Computed values

Q: What does DFT (r2SCAN) give for Zn₂EuSb₂ [P3̄m1, #164]?
A: The DOS within ~0.2 eV of EF is 0.526 states/eV per atom, the spin polarization near the Fermi level is 93.86 % and the maximum spin magnetic moment on a single atom is 6.553 μ_B.

Task: estimate the DFT (PBEsol) result for Sn2Cd2SeTe3 [I4/mmm].
Answer: DOS within ~0.2 eV of EF 0.248 states/eV per atom

Q: What does DFT-LDA give for C15 ScCo₂ (at the lattice parameters of UCo₂)?
A: The DOS within ~0.2 eV of EF is 1.281 states/eV per atom and the maximum spin magnetic moment on a single atom is 0.000 μ_B.

Task: estimate the r2SCAN+rVV10 result for NbPt₂ [Immm, #71].
Answer: DOS within ~0.2 eV of EF 0.513 states/eV per atom and average band velocity magnitude at EF 6.522 10⁵ m/s

Task: estimate the LDA+SOC result for NbNi3Te4 [P-43m].
Answer: DOS within ~0.2 eV of EF 1.079 states/eV per atom

Task: estimate the DFT (PBEsol) result for Ru₂CoPt₄Ti [P4/mmm, #123] (remark: not the ground state).
Answer: DOS within ~0.2 eV of EF 1.092 states/eV per atom, spin polarization near the Fermi level -19.28 %, isotropic shear modulus μ (Hill approximation) 150.9 GPa, Young's modulus E in the Hill approximation 382.9 GPa, single-crystal elastic constant C11 416.7 GPa and single-crystal elastic constant C12 222.9 GPa

Q: What does DFT (PBEsol) give for Pb₄SiGe₃ [Pmm2, #25] (at the lattice parameters of Sn₄SiGe₃)?
A: The DOS within ~0.2 eV of EF is 0.234 states/eV per atom.

Task: estimate the DFT (PBEsol) result for Zn3Hg2S4Te [Imm2] (+1.6% biaxial strain in the (001) plane, other dimensions held).
Answer: DOS within ~0.2 eV of EF 0.041 states/eV per atom, elastic strain energy 4.589 meV per atom and average in-plane stress (tensile positive) 2.065 GPa

Task: estimate the DFT (PBEsol) result for BaCuIn [C2/m, #12].
Answer: DOS within ~0.2 eV of EF 0.639 states/eV per atom

Q: What does DFT (r2SCAN) give for HfNi₂Al₅ [I4/mmm, #139]?
A: The DOS within ~0.2 eV of EF is 0.288 states/eV per atom.

Q: What does DFT (PBEsol) give for MoMn₃B₄ [Pm, #6]?
A: The DOS within ~0.2 eV of EF is 0.606 states/eV per atom, the spin polarization near the Fermi level is 23.59 % and the maximum spin magnetic moment on a single atom is 1.991 μ_B.

Task: estimate the HISS result for TaCr₅ [Cmmm, #65].
Answer: DOS within ~0.2 eV of EF 0.402 states/eV per atom

Task: estimate the DFT (PBEsol) result for FePt2Co6 [C2/m].
Answer: DOS within ~0.2 eV of EF 1.061 states/eV per atom, spin polarization near the Fermi level -60.25 % and maximum spin magnetic moment on a single atom 2.631 μ_B

Q: What does r2SCAN-L give for MnAlO3 [R-3] (remark: not the ground state)?
A: The DOS within ~0.2 eV of EF is 0.604 states/eV per atom, the spin polarization near the Fermi level is 100 % and the maximum spin magnetic moment on a single atom is 3.716 μ_B.

Q: What does DFT (r2SCAN) give for NiAs-type ScTe [P6₃/mmc, #194] ([11̄00]–[112̄0] shear strain: +0.75%)?
A: The DOS within ~0.2 eV of EF is 0.777 states/eV per atom, the elastic strain energy is 0.147 meV per atom and the shearing stress is 0.233 GPa.

Q: What does DFT (PBEsol) give for Zr₃Mo₂C₂N₃ [R3m, #160] (at 5 GPa) (remark: doubtful: this method may have relaxed the cell to another structure than the given one)?
A: The DOS within ~0.2 eV of EF is 0.477 states/eV per atom.

Q: What does WC give for NiAg₇ [I4/mmm, #139]?
A: The DOS within ~0.2 eV of EF is 0.379 states/eV per atom.

Q: What does optB86b-vdW+U give for CrF3 [Pm-3m]?
A: The DOS within ~0.2 eV of EF is 0.701 states/eV per atom, the average band velocity magnitude at EF is 1.697 10⁵ m/s, the spin polarization near the Fermi level is 93.75 % and the maximum spin magnetic moment on a single atom is 3.443 μ_B.
When CrF3 (R-3c) is measured, the ordered moment is 3 μB (for Cr, 4.2 K).

Q: What does DFT-LDA give for ZnMnGe [P4/nmm, #129] (remark: not the ground state)?
A: The DOS within ~0.2 eV of EF is 0.573 states/eV per atom, the spin polarization near the Fermi level is -0.87 % and the maximum spin magnetic moment on a single atom is 1.780 μ_B.

Q: What does optB88-vdW give for LaYSbBi [R3m, #160]?
A: The DOS within ~0.2 eV of EF is 0.143 states/eV per atom.

Task: estimate the DFT (r2SCAN) result for Li2TcF6 [P-3m1] (remark: doubtful: the average over energy may be far from the value at the Fermi level itself, and can even change the other way).
Answer: DOS within ~0.2 eV of EF 1.758 states/eV per atom

Q: What does DFT (r2SCAN) give for Ta₄Nb₃W [P4/mmm, #123] (uniaxial strain ∥ [100]: +0.8%)?
A: The DOS within ~0.2 eV of EF is 1.224 states/eV per atom, the elastic strain energy is 0.513 meV per atom and the uniaxial stress (+ tensile, − compressive) is 1.284 GPa.

Q: What does BEEF-vdW give for Hf₂TaTe₆ [C2/m, #12]?
A: The DOS within ~0.2 eV of EF is 0.468 states/eV per atom.

Q: What does DFT (r2SCAN) give for Hf₄Zr₂FeAs₂ [Amm2, #38]?
A: The DOS within ~0.2 eV of EF is 0.797 states/eV per atom.